First-principles data

crystal, symmetry, system, functional, remark, result
"intermediate 2 of the aqueous In(OH)2(H2O)-PH2 + HCl reaction (In-P bond breaking, cluster model of InP)", -, "3 further explicit waters, etchant at 1 mol/L, its parts already together, a path on which the metal first binds the new group; at this point: with the bond whole and a new group other than water on the metal", B3LYP-D4/C-PCM, -, In–P distance to the leaving group 2.762 angstrom; new In–Cl bond length 2.512 angstrom; angle subtended at the central atom by the added group and the leaving group 93 °
amorphous InGaZnO_x (In/Ga/Zn molar ratio 2/3/1), -, "O atom (bonded to 3 Ga at 1.83 to 1.96 Å), quenched structure 2, no defects", LAK on r2SCAN geometries, such values missed their lab check; a learned potential made the glass, ¹⁷O quadrupole coupling C_Q (eQV_zz/h) 4.89 MHz
"Pca2₁ ZrO2 with 6.25% Dy on cation sites, compensated by vacancies on 1.56% of O sites", -, "0 GPa, Zr30Dy2O63 quasirandom supercell, single configuration", PBEsol, not checked against measurements, mean optical dielectric constant 5.43
polar o-ZrO2 with 6.25% of the cations replaced by Ce, -, "lattice-matched to the polar phase's (111) plane under +2% biaxial strain, own minimum-energy orientation, cation disorder from a single Zr30Ce2O64 SQS", LDA, not checked against measurements, short lattice constant of the pseudocubic cell 5.088 angstrom; middle pseudocubic lattice parameter 5.092 angstrom; long-axis lattice parameter of the pseudocubic cell 5.271 angstrom
amorphous SiO2 surface bearing 4.1 OH groups per nm², -, "reaction MoF6 → MoF5* + F* at a full inhibitor layer of bis(dimethylamino)dimethylsilane (bound by SiMe2(NMe2)2 + H* → SiC4H12N* + C2H7N; 2.1 per nm²), less one molecule per cell,, 1.45 nm² surface unit cell", rev-vdW-DF2//r2SCAN+rVV10, "not checked against measurements; a product has no bond to the surface, and might desorb; one patch of a glass that a learned potential made; the reference layer relaxed to a lower form; the slab has a lower form", ΔE_rxn (separated reactants → adsorbed products) -0.71 eV
a-InGaZnO4 obtained at a quenching rate of 3 K ps⁻¹, -, "In atom (bonded to 6 O at 2.12 to 2.26 Å), quenched structure 1, no defects", LAK on r2SCAN geometries, "such values missed their lab check, which had only other elements; a learned potential made the glass", indium-115 quadrupolar coupling C_Q -141 MHz
HfRuP, P-62m, r²SCAN geometry, PBEsol, -, "ρλ along the a axis at constant λ 33.1 ×10⁻¹⁶ Ω m²; (ρ₀λ)_c, constant mean free path 7.69 ×10⁻¹⁶ Ω m²; ρ×λ figure of merit (constant mean free path, from the isotropic average of the conductivity tensor) 15.8 ×10⁻¹⁶ Ω m²"
amorphous In-Zn mixed oxide with a molar In-to-Zn ratio of 1:1, -, metal with a share of the trapped electrons at interstitial H (charge -1; with two electrons trapped on metals), LAK on r2SCAN geometries, such values missed their lab check; a learned potential made the glass; some sites may ionize in a larger cell; most sites include a lasting rearrangement of the glass; most sites are probably less stable than at charge +1, "zinc-67 quadrupolar coupling magnitude C_Q averaged across 6 sites where the atom is zinc 13.6 MHz; ⁶⁷Zn NMR quadrupolar coupling magnitude abs(C_Q), lowest of 6 Zn sites 9.6 MHz; maximum magnitude of the ⁶⁷Zn quadrupolar coupling constant C_Q over 6 sites where that atom is Zn 19.4 MHz; spread (1 s.d.) in the absolute value of the nuclear quadrupole coupling constant C_Q of ⁶⁷Zn among 6 sites where the atom is zinc 3.8 MHz"
vacuum-separated HfO2 (001) slab containing 5 cation planes and constructed from the nonpolar orthorhombic structure (space group Pbcn), -, "indices in the a, b, c = 4.9, 5.7, 5.2 Å setting, adsorbate-free", HSE06 on r2SCAN+rVV10 geometries, this method missed its lab check; the k-mesh can miss a band edge, ionisation energy from the bulk band edge (mean of both faces) 8.40 eV
gas-phase dissociation InMe(OMe)2 → In(OMe)2 + CH3, -, -, ωB97M-V//ωB97X-D3(BJ), not checked against measurements, ΔE_diss(0 K) 2.65 eV
dissociation of adsorbed cyclo[C(CHCH2)CHCH(O)CHCHCH] into cyclo[C(CCH2)CHCH(O)CHCHCH]* and H* on Mo(111), -, -, r2SCAN+rVV10//rev-vdW-DF2, not checked against measurements, "reaction energy E_rxn, non-interacting separate adsorbates 0.10 eV"
"dissociative electron ionisation of an isolated IrBr molecule into Ir⁺, neutral Br and 2 outgoing electrons", -, -, ωB97M-V//ωB97X-D3(BJ), "not checked against measurements; includes a large, rough spin-orbit shift; a ground state's spin is unsure", 0 K thermochemical limit for the reaction 11.91 eV
an isolated pair of neutral Pd and Ta atoms, -, lowest electronic state found, scalar-relativistic r2SCAN, -, gap from the lowest to the next electron configuration found with the atoms 0.9 Å apart 0.65 eV; gap from the lowest to the next electron configuration found with the atoms 1 Å apart 0.48 eV; gap from the lowest to the next electron configuration found with the atoms 1.1 Å apart 0.17 eV; gap from the lowest to the next electron configuration found with the atoms 1.2 Å apart 0.03 eV; gap from the lowest to the next electron configuration found with the atoms 1.3 Å apart 0.28 eV; gap from the lowest to the next electron configuration found with the atoms 1.4 Å apart 0.55 eV
bare RuAl(110), -, "N atom (bonded to H and 2 C, and to Ru of the surface) of intact adsorbed HNEt2, coverage 1.00 per nm²", PBEsol ΔSCF on r2SCAN+rVV10 geometries, "its lab check passed, but had no case like this", N 1s XPS peak position on a Fermi-referenced binding-energy scale calibrated with one measured line 400.14 eV
amorphous InGaZnO_x (In/Ga/Zn molar ratio 4/2/3), -, "In atom (neighbours O at 2.08, 2.12, 2.24, 2.26, 2.27 and 2.35 Å; nearest metal In at 2.89 Å; 5.55 Å from the defect) at an O vacancy holding one H (charge 0; as H on metal; the missing O was bonded to 2 In and 1 Zn; nearest metals In at 1.8 Å, Zn at 2.0 Å, In at 2.2 Å, In at 3.5 Å and Ga at 3.5 Å)", r2SCAN, a learned potential made the glass; it may ionize in a larger cell; this form is never the stable one in HSE06, s-projected atomic spin population (PAW sphere) 0.002 electrons; p contribution to the atom's net spin in its projector augmented-wave (PAW) sphere 0.002 electrons; d contribution to the atomic spin moment inside the PAW sphere 0.001 electrons
Cl solute atom at the [1-10]-axis Σ11 symmetric tilt CSL boundary on the (113) plane of fcc Cu, -, 1 solute atom per 0.85 nm², r2SCAN, only its sign was checked against measurements, "effect of solute on work of separation, per solute atom, Rice-Wang (positive = cohesion-enhancing, negative = embrittling), without solute rearrangement to other surface sites -3.33 eV; change in ideal work of separation per area, solute remaining where cleavage leaves it -0.63 J m⁻²"